DFT results

a Si vacancy near the interface of SiO2 on 4H-SiC(11-20) (0.7 Å into the 4H-SiC from interface 2, at a site bonded to 3 C + 1 O) was studied in DFT-r2SCAN (remark: one site in one model; the defect moves or rebonds away from this site; includes a wider rearrangement of the stack; not converged with the cell's size; the same calculation in HSE06 missed its lab check), where its ε(+2/+1) − E_VBM, 4H-SiC equals 0.81 eV.
Within DFT-HSE06, a near-interface carbon interstitial in Al₂O₃/4H-SiC(0001) (2.8 Å into the amorphous Al2O3 from interface 1, the Si face, (0001), of 4H-SiC against Al2O3, bonded to 1 Al + 2 O at charge +2, bonded to 2 Al + 1 H + 1 O at charge -2) (remark: one site in one model; a metastable level; its rebonding leaves an atom further out short of a bond; the defect moves or rebonds away from this site; this method missed its lab check) is found to have an ε(+1/0) − E_VBM, 4H-SiC of 0.95 eV, an E_CBM − ε(+1/0) in 4H-SiC of 2.18 eV, a (+1/0) charge transition level above the VBM of amorphous Al₂O₃ of 2.83 eV and an EC − Et (+1/0, a-Al₂O₃) of 2.61 eV.